Computed values

Calculations on Mg on Hf's site in HfO2 in Pca21 (net spin 0 μB at charge 0 and 1 μB at charge -1) with HSE06 (remark: one charge is never the lowest (negative U); the carrier changes its orbital on the way; one vibration describes it poorly; such barriers missed their lab check, and real ones can be far lower) yield a classical hole capture barrier at charge -1 from the configuration coordinate diagram of 0.46 eV.